DFT results

crystal  space group  case  theory  remark  result
tetragonal Be3P2  #122  temperature: 300, bands: hse06, carriers: electrons, doping: 19  r2SCAN's bands fitted to HSE06's (with spin-orbit coupling)  -  band gap of the bands used, in HSE06 with spin-orbit coupling 1.38 eV
Li2TiS3  R-3  -  r2SCAN  -  net magnetic moment 0.0 μB per atom
orthorhombic ZrSn2O6  #29  -  r2SCAN  -  electronic permittivity by r2SCAN 4.34
triclinic CsSbTe4  #2  -  HSE06  -  calculated least direct gap 1.00 eV; calculated band gap with spin-orbit coupling 0.91 eV
monoclinic CaCuPt2O6  #12  -  Boltzmann equation in r2SCAN+U  without scattering by spins  ratio of the best direction's lattice thermal conductivity to the worst's at 300 K by the Boltzmann equation in r2SCAN+U 3.27; lattice thermal conductivity in its worst direction at 300 K by the Boltzmann equation in r2SCAN+U 5.21 W/(m K); mean lattice thermal conductivity in r2SCAN+U at 300 K 12.8 W/(m K)
rhombohedral SrCa2MgTe4  #166  -  r2SCAN  -  net magnetic moment 0.0 μB per atom
monoclinic Os8Al4Ge3Si6  #15  temperature: 300  HSE06  -  lattice thermal conductivity along c at 300 K by the Boltzmann equation in HSE06 2.09 W/(m K)
trigonal BiSnTe  #164  -  r2SCAN+rVV10  -  width of the hyperbolic range of photon energy 0.00 eV; chroma C* 1; lightness L* 83; redness a* 1; yellowness b* -1; share of sunlight that a flat surface absorbs 38 %
orthorhombic NaAs  #71  -  r2SCAN  -  contrast of the reflectance between polarisations at 555 nm 78 points
monoclinic LaHfZr4GeNbO16  #4  (001) slab  r2SCAN  -  surface energy 0.9 J/m²
monoclinic NaGa3Se5  #14  -  HSE06  -  calculated least direct gap 2.66 eV
Tm2W3O12  Pba2  -  r2SCANh  4f levels left out  calculated band gap 5.6 eV